Calculated properties

## Si(111), with one H on each top Si atom, band of the torsion of CH3 bonded to C (mixed with the Hf-N stretch of N bonded to two C and Hf; torsion of CH3 bonded to N; one mode per cell) at the reacting site after the step Si-H* + Hf(NEtMe)4 → Si-Hf(NEtMe)3* + HNEtMe, 1.2 nm² cell
r²SCAN+rVV10 results
remark: the product may have lower forms
ω_harm: 305 1/cm
harmonic frequency ω of the deuterated analog (D for H): 258 1/cm

## amorphous SiO2 with 4.1 Si-CH3 per nm², band of the symmetric C-H stretch of CH3 bonded to Si (6 modes per cell), 1.5 nm² cell
rev-vdW-DF2 results
remark: such values missed their lab check in r2SCAN+rVV10; one small patch, and a learned potential made the glass
intensity-weighted average harmonic wavenumber: 2958 1/cm